{"formula": "Ni₃Au₂Zn₃", "sg": "#115", "case": "Li atom occupying an Au lattice site (Li_Au) (next to 4 Ni and 8 Zn), 25% Li", "xc": "r2SCAN", "remark": "doubtful: the k-mesh, or the interpolation on it, may be too coarse", "N(E) within ~0.4 eV of E_F [states/eV per atom]": 0.486}
{"formula": "Mn2CuAs2O8", "sg": "P-1", "case": "neutral O vacancy (site 4 of 4), 26-atom cell, from the pure elements", "xc": "PBEsol", "defect formation energy [eV]": 2.48}
{"formula": "MnPt₂Cu₅", "sg": "#55", "case": "neutral Pt on the Mn site (Pt_Mn), 32-atom cell, from the pure elements", "xc": "PBEsol", "defect formation energy [eV]": 0.20}
{"formula": "chalcopyrite CdGeP₂", "sg": "#122", "case": "Si atom occupying a Cd lattice site (Si_Cd), 1 in 10", "xc": "MS0", "remark": "doubtful: it includes the strain energy of another functional's geometry", "substitutional energy [eV]": 2.24}
{"formula": "ZrS₂", "sg": "#166", "case": "2D slab, 2 layers", "xc": "HSE06+BSE", "binding energy of the lowest Q = 0 exciton [eV]": 0.450, "E_X (lowest bright state) [eV]": 2.053}
{"formula": "GaAl6P4As3", "sg": "R3m", "case": "neutral Ga-on-P antisite (site 4 of 4), 42-atom cell, from the pure elements", "xc": "PBEsol+D3(BJ)", "remark": "doubtful: it includes the strain energy of another functional's geometry", "defect formation energy [eV]": 3.48}
{"formula": "ZrMo4", "case": "(100) film, about 7 Å thick ({210} on the underlying cubic axes), with W for the outermost Mo", "xc": "HSE06", "N(E) within ~0.2 eV of E_F [states/eV per atom]": 0.609}
{"formula": "Ca₂MgS₃", "sg": "#71", "xc": "HSE06", "ΔH_f [eV atom⁻¹]": -2.04}
{"formula": "KPtO₆I", "sg": "#149", "case": "N atom occupying an O lattice site (N_O), 1 in 18", "xc": "HSE06", "theoretical maximum bandgap in the neighbourhood of the Fermi energy [eV]": 3.017, "theoretical occupied-unoccupied gap [eV]": 3.017, "net spin magnetisation per cell [μ_B]": 1, "maximum local spin moment [μ_B]": 0.678}
{"formula": "Zr₅MnSb₂", "sg": "#140", "xc": "r2SCAN", "remark": "doubtful", "ΔH_f [eV atom⁻¹]": -0.60}
{"formula": "TaRh(101) surface", "sg": "#123", "case": "13.7 Å film", "xc": "HISS+SOC", "N(E) within ~0.2 eV of E_F [states/eV per atom]": 0.494}
{"formula": "vacancy-ordered double perovskite Rb2HfCl6", "sg": "Fm-3m", "case": "(111) surface, 5.8 Å film", "xc": "PBEsol", "ionisation energy [eV]": 6.96}
{"formula": "ScHf4In5", "sg": "P4/mmm", "case": "neutral Hf-on-Sc antisite, 40-atom cell", "xc": "MS-B86bl", "N(E) within ~0.4 eV of E_F [states/eV per atom]": 0.676}
{"formula": "PbGeGa₂F₁₀", "sg": "#5", "xc": "LDA", "remark": "doubtful: it includes the strain energy of another functional's geometry", "ΔH_f [eV atom⁻¹]": -2.63}
{"formula": "RhBiS", "sg": "#198", "case": "Te atom occupying a Bi lattice site (Te_Bi), 1 in 8", "xc": "TASK", "theoretical maximum bandgap in the neighbourhood of the Fermi energy [eV]": 0.622, "theoretical occupied-unoccupied gap [eV]": 0.000}
{"formula": "SnSe2", "sg": "R-3m", "case": "sheet, 3 layers", "xc": "r²SCAN+D3(BJ)", "ionisation energy [eV]": 6.30}